Simulation summary

low-density a-InGaZnO4 model with ρ = 5.53 g·cm⁻³, O atom (bonded to 1 In, 1 Ga and 1 Zn; 3.13 Å from the defect) at an O vacancy (charge +2; the missing O was bonded to 1 In and 3 Zn; nearest metals Zn at 2.1 Å, In at 2.2 Å, Zn at 2.7 Å, Zn at 2.8 Å and Ga at 3.3 Å)
functional: DFT-r2SCAN
remark: such values missed their lab check; a learned potential made the glass
quadrupole coupling C_Q of ¹⁷O: 5.79 MHz
field-gradient asymmetry η: 0.20